First-principles data

At the DFT-PBEsol level, wurtzite AlN co-doped with Ca (8.33% of cation sites) and Si (8.33% of cation sites) ((0001)-oriented film at +3% biaxial strain, single Al₄₀Ca₄Si₄N₄₈ special quasirandom structure, monodomain) (remark: not checked against measurements) shows an e33 piezoelectric coefficient of 2.24 C/m2, an e31 piezoelectric coefficient of -0.44 C/m2, an e15 piezoelectric coefficient of -0.17 C/m2 and an effective piezoelectric stress coefficient e31,f of a clamped film of -1.45 C/m2.

At the LAK ΔSCF on r²SCAN geometries level, an O atom (neighbours Zn at 1.98 Å (which has 4 O), In at 2.06 Å (5 O), In at 2.07 Å (5 O), In at 2.48 Å (6 O); 2.63 Å from the defect) at an O vacancy holding one H (charge +1; as H on metal; the missing O was bonded to 3 In and 1 Ga; nearest metals Ga at 1.9 Å, In at 2.2 Å, In at 2.4 Å, In at 2.6 Å and Zn at 3.3 Å) in amorphous InGaZnO4 of low density (5.53 g/cm³) (remark: not checked against measurements; a learned potential made the glass; includes a lasting rearrangement of the glass; without the cell's charged background, about 0.2 eV higher per unit of positive charge) shows an O 1s XPS binding energy shift vs. the mean over O atoms in the defect-free film of -0.06 eV.

According to scalar-relativistic Hartree-Fock, the isolated neutral Al–Ga diatomic system (lowest electronic state obtained, classical binary collision, repulsive part of the potential only, energy in the centre-of-mass frame) (remark: not checked against measurements) has a diffusion cross section at 100 eV of 3.05 Å², a diffusion cross section at 300 eV of 1.79 Å², a diffusion cross section at 1000 eV of 0.885 Å² and a diffusion cross section at 3000 eV of 0.407 Å².

At the PBEsol ΔSCF on r²SCAN+rVV10 geometries level, a surface Rh atom (bonded to 9 Rh, and to N of the adsorbate; 0.1 Å above the adsorbate-free surface's top heavy atom) beside intact adsorbed pyrrole on pristine rhodium (111) substrate (adsorbed at a surface density of 1.01 × 10¹⁴ per cm²) (remark: its lab check passed, but had no case like this) shows a BE(Rh 3d5/2) relative to the Fermi edge with single-line experimental calibration of 307.09 eV and a Rh 3d5/2 relative binding energy (substrate line set to zero) of -0.12 eV.

According to r²SCAN-D4//PBE0-D3(BJ), the gas-phase reaction BiBr2 → BiBr + Br (remark: not checked against measurements; spin-orbit coupling is treated only roughly) has a reaction enthalpy for bond cleavage at 298 K of 218.6 kJ/mol.

At the rev-vdW-DF2 level, AlHF₂(ads) on NiAl(110) with Al/Ni termination (remark: this method missed its lab check on binding energies) shows a harmonic Gibbs free energy of adsorption at 10 Pa and 200 °C of -0.61 eV, a harmonic Gibbs free energy of adsorption at 10 Pa and 300 °C of -0.35 eV and a harmonic Gibbs free energy of adsorption at 10 Pa and 400 °C of -0.10 eV.

At the binary-encounter-Bethe (BEB) theory on Hartree-Fock orbitals with an ωB97M-V threshold level, gaseous AlF3 (name: aluminium trifluoride) (remark: not checked against measurements; its ionization threshold is unsure) shows a total electron-impact ionization cross section at the peak of 4.90 Å² and an incident electron energy at maximum ionization cross section of 117 eV.

According to DFT-r2SCAN, the nitrogen-on-oxygen substitutional defect in amorphous indium-gallium-zinc oxide (In:Ga:Zn molar ratio of 3:2:1) (O site with bonds of 1.89 Å to Ga, 1.94 Å to Zn, and 2.18 and 2.49 Å to In before substitution) (remark: a learned potential made the glass; not checked against measurements, and a related check on crystals missed; a single hole may be bound too weakly; one site in one model) has a charge-state transition level (0/+1) under the CBM of 0.85 eV, a charge-state transition level (-1/0) under the CBM of 0.68 eV, a charge-state transition level (0/+1) referenced to the VBM of 0.60 eV and a charge-state transition level (-1/0) referenced to the VBM of 0.77 eV.

According to DFT-HSE06, the Al-vacancy pair (Al_Si–v_N) in β-silicon nitride (charge -1, spin 1/2, on the N site with 3 Si at a mean 1.73 Å, about Cs symmetry, nucleus: N with 3 Si at 1.73 to 1.76 Å, 3.6 Å from the atom with the most spin, mean of 2 alike) has a Np↑ − Np↓ in the atom's PAW sphere of 0.008 electrons.

At the rev-vdW-DF2 level, the reaction Ti(CH3CH(CH3)O)* + H* → Ti* + CH3CH(CH3)OH* on Si-terminated C49-TiSi2(021) (axes a < c < b) (remark: this method missed its lab check; only an estimate, as no saddle converged) shows an activation barrier with respect to the separately adsorbed reactants of 2.21 eV.

At the LAK on r²SCAN geometries level, P-doped Ge (Fd-3m, 3.12 at.% substitutional P, 1.4×10²¹ cm⁻³) (neutral dopants on a regular lattice, r2SCAN cell of the dopant-free crystal, SOC off, L valley used for the CBM) (remark: not checked against measurements) shows a M_rms·V_cell for dopant scattering of electrons (q = 1.11 Å⁻¹, states 0.03 eV from Ec) of 48 eV Å³.

According to RPBE, Al self-diffusion along the coherent interface of Al(111) with Ti-terminated TiN(111) (periodic interface cell with 1:1 surface cells, 0° between the lattices, TiN strain -5.6% × -5.6%) (remark: the same calculation in r2SCAN missed its lab check; an idealized interface) has a V_Al formation energy of 0.63 eV.

At the DFT-r2SCAN level, In dissolved interstitially in amorphous silicon nitride SiN:H with 20% H (charge q = +1, average of all cells) (remark: not checked against measurements; the glass is a bond-switching model; the guest binds to a flaw of the glass in some cells) shows a barrier to diffuse 10 Å from its lowest-energy site of 2.40 eV.

At the HSE06 on r²SCAN geometries level, an In atom (neighbours O at 2.03, 2.11, 2.14, 2.20 and 2.36 Å; nearest metal Ga at 3.15 Å; 2.75 Å from the defect) at an O vacancy (charge +1; the missing O was bonded to 3 In; nearest metals In at 2.0 Å, In at 2.2 Å, In at 2.8 Å, Ga at 3.3 Å and Ga at 3.9 Å) in amorphous indium gallium zinc oxide with an atomic ratio of In:Ga:Zn = 1:2:1 (remark: a learned potential made the glass; this form is never the stable one in HSE06) shows a local s spin magnetization inside the PAW sphere of 0.003 electrons, a np↑ − np↓ within the atomic PAW sphere of 0.000 electrons and a net spin of d character in the atom's projector augmented-wave sphere of 0.000 electrons.

At the r²SCAN+rVV10//rev-vdW-DF2 level, the reaction SiOC(CH3)(CHC(CH3)(O))* → acac* + Si* on Si-terminated PtSi(011) (axes b < a < c) (acac: acetylacetonate) (remark: not checked against measurements) shows a reaction energy E_rxn, non-interacting separate adsorbates of 0.29 eV.

At the ωB97X-D3(BJ) level, gaseous Sb(vinyl) (name: vinylantimony) shows a center–ligand internuclear distance R(Sb–C) of 2.108 Å.

According to transition-state theory on r²SCAN+rVV10, the reaction O-H* + MoF6 → O-MoF5* + HF on Cu2O(100) with 5.6 bridging OH per nm² (a model of copper's native oxide) (1.43 nm² cell, gas at 10 Pa) (remark: this method missed its lab check on sticking probabilities; a spin crossing wasn't calculated; a structure isn't fully relaxed; an electron probably moves on adsorption; the adsorbed molecule is an ion) has an Arrhenius activation energy of the reaction from the adsorbed state at 250 °C of 0.72 eV, a log10 of the prefactor of the reaction from the adsorbed state in s⁻¹ at 250 °C of 11.6 and a log10 of the first-order rate constant for reaction of the adsorbed species, in s⁻¹, at 250 °C of 4.7.

According to CCSD(T)//PBE0-D3(BJ), the gas-phase reaction PH2(NHtBu) → PH2(NH2) + Me2C=CH2 (remark: not checked against measurements) has a ΔH_rxn at 298 K of 71.5 kJ/mol.

According to r²SCAN+rVV10, SiHCl3 adsorbed on Si(111), with one H on each top Si atom (coverage 0.87 per nm², intact) has a net QTAIM charge of the adsorbate of -0.01 e and an E_vac(after adsorption) − E_vac(before adsorption) of -0.26 eV.

According to CCSD(T)//ωB97X-D3(BJ), the gas-phase dissociation InH3(SMe2) → InH2(SMe2) + H (remark: not checked against measurements) has a bond cleavage energy at 0 K of 3.13 eV.

At the r²SCAN+rVV10 level, SiMe3(NHSiMe3) adsorbed on Mo(110), with half a layer of O in threefold hollows (2×1) (coverage 0.89 × 10¹⁴ cm⁻², molecular state) shows a shortest H(adsorbate)-Mo(surface) bond length of 2.55 Å, a largest-magnitude change in C-H bond length on adsorption (signed) of 0.012 Å and a largest-magnitude change in Si-C bond length on adsorption (signed) of 0.011 Å.

According to ωB97M-V//ωB97X-D3(BJ), gaseous MoCpBr2 (name: dibromo(cyclopentadienyl)molybdenum) has a proportion of Mo 4d character in the vertically ionised molecular orbital of 60 %, a proportion of Br 4p character in the vertically ionised molecular orbital of 32 %, a proportion of C 2p character in the vertically ionised molecular orbital of 4 % and an RMS radius of the orbital vacated by vertical ionization of 1.8 Å.

According to ωB97M-V/SMD//B3LYP-D4 with 12 explicit outer waters plus a DLPNO-CCSD(T) correction found without them, the aqueous-phase ligand exchange between [ReO₃(OH)(H₂O)] and H₂O₂ yielding [ReO₂(O₂)(OH)(H₂O)] + H₂O (ligand, in any protonation state: peroxide) (remark: not checked against measurements, and ωB97M-V/SMD's mean absolute error on binding constants is 1.8 log units; a species may have a lower form; a species often fell apart among outer waters) has a log_10 K (25 °C) of -1.5.

At the DFT-r2SCAN level, an Mo atom inserted into amorphous Nb₂O₅ (charge q = +6, average of all cells) (remark: not checked against measurements; a learned potential made the glass; a saddle is unconfirmed; a lower path may be missing) shows a barrier to diffuse 10 Å from its lowest-energy site of 4.34 eV.